First-principles data

CsNa2H3 [Immm, No. 71], Ca_{Na} defect, 1-in-18 replacement by r²SCAN+rVV10 → total magnetic moment per cell 1 μ_B, maximum spin magnetic moment on a single atom 0.079 μ_B
Ti6CoGa2 [P-62m, No. 189], Mn_{Ti} defect (14-fold site), with 8.33% manganese by r²SCAN+rVV10 (remark: doubtful) → total magnetic moment per cell 0.202 μ_B
Na2HgBr4 [Cmmm], neutral Na vacancy, 28-atom cell by PBEsol (remark: doubtful: the moment doesn't fit the electron count, so bands are partly filled on this k-mesh) → total magnetic moment per cell 0.855 μ_B, maximum spin magnetic moment on a single atom 0.078 μ_B
sulvanite-type copper vanadium selenide, neutral H_{i} defect, supercell of 32 atoms by PBEsol → total magnetic moment per cell 1.003 μ_B, maximum spin magnetic moment on a single atom 0.731 μ_B
ScAlN2 [P3m1], Ge substituting for Al (site 1 of 2), 1 in 8 by mTASK (remark: doubtful: the moment doesn't fit the electron count, so bands are partly filled on this k-mesh) → total magnetic moment per cell 0.875 μ_B, maximum spin magnetic moment on a single atom 0.157 μ_B
YTl2InBr6 [R3, No. 146], Cd_{In} defect, 1-in-4 replacement by r2SCAN → total magnetic moment per cell 1 μ_B, maximum spin magnetic moment on a single atom 0.474 μ_B
FeCo2InN [P2/m, No. 10], Cr_{Co} defect, 1-in-12 replacement by HSE06 (remark: doubtful: the cells may be in different spin or electronic states, so their differences needn't come from the stated change) → total magnetic moment per cell 31.32 μ_B, maximum spin magnetic moment on a single atom 2.919 μ_B
tetragonal AISe, Ta_{Ag} defect, 1-in-8 replacement by r²SCAN+D3(BJ) (remark: doubtful: the moment doesn't fit the electron count, so bands are partly filled on this k-mesh) → total magnetic moment per cell 0.815 μ_B, maximum spin magnetic moment on a single atom 0.635 μ_B
NaAg2InCl6 [R3], Sn substituting for In, 1 in 4 by r2SCAN → total magnetic moment per cell 1 μ_B, maximum spin magnetic moment on a single atom 0.287 μ_B
ordered W0.75Mo0.25S1.75Se0.25 [Pm, No. 6], neutral W_{S} defect (site 5 of 7), supercell of 24 atoms by PBEsol → total magnetic moment per cell 2 μ_B, maximum spin magnetic moment on a single atom 1.644 μ_B
nickel(II) diselenite [C2/c, No. 15], Fe_{Ni} defect, 1-in-4 replacement by optB88-vdW (remark: doubtful: the moment doesn't fit the electron count, so bands are partly filled on this k-mesh) → total magnetic moment per cell 2.138 μ_B, maximum spin magnetic moment on a single atom 3.640 μ_B
vanadium(IV) selenide, I_{Se} defect in a sheet, with 4.17% iodine by HSE06 → total magnetic moment per cell 13 μ_B, maximum spin magnetic moment on a single atom 1.475 μ_B
NaAgMnTe2 [P3m1, No. 156], Bi_{Te} defect (next to 1 Ag and 3 Mn), 1-in-12 replacement by TASK (remark: not the ground state) → total magnetic moment per cell 29 μ_B, maximum spin magnetic moment on a single atom 4.535 μ_B
Y2ZnMnO6 [C2/m, No. 12], neutral O_{i} defect, supercell of 40 atoms by r2SCAN → total magnetic moment per cell 14 μ_B, maximum spin magnetic moment on a single atom 2.612 μ_B
MgFePO5 [P1, No. 1], neutral H_{i} defect, supercell of 32 atoms by r2SCAN (remark: doubtful) → total magnetic moment per cell 0.250 μ_B, maximum spin magnetic moment on a single atom 3.848 μ_B
ζ-diniobium pentoxide, Gd_{Nb} defect, 1-in-8 replacement by PBEsol+SOC → total magnetic moment per cell 4.957 μ_B, maximum spin magnetic moment on a single atom 6.658 μ_B, largest magnitude of the atomic orbital moment μ_L 0.028 μ_B